First-principles data

Within DFT-r2SCAN, Mg3Ru2ZnSn3 (P-62m) is found to have a calculated electronic band gap of 0.00 eV.
RbTc(PO4)2 (C2/m) was studied in DFT-r2SCAN, where its heat of formation equals -2.15 eV atom⁻¹.
V5Mo4Ni (P4/mmm) was studied in DFT-r2SCAN, where its plasma energy ħω_p equals 4.93 eV, its Fermi velocity v_F (rms) equals 4.14 ×10⁵ m/s, its product of resistivity and mean free path equals 9.65 ×10⁻¹⁶ Ω m², its lowest plasma frequency ω_p equals 3.99 eV, its Drude plasma energy (maximum over directions) equals 5.34 eV and its ρ_0λ along the best axis equals 8.13 ×10⁻¹⁶ Ω m².
Within r2SCAN with spin–orbit coupling, Rb2AgYCl6 (P21/c) is found to have a spin-orbit-induced spin splitting in the valence band of 0.00 meV, a coefficient α of the SOC-induced valence-band spin splitting of 0.00 eV Å, a spin-orbit-induced spin splitting in the conduction band of 0.00 meV and a conduction-band spin-splitting constant α of 0.00 eV Å.